Computed values

Within r2SCAN, LiNa3H8O4Cl4 (space group C2/m) (remark: doubtful) is found to have a directionally averaged hole effective mass (harmonic mean) of 2.817 m₀.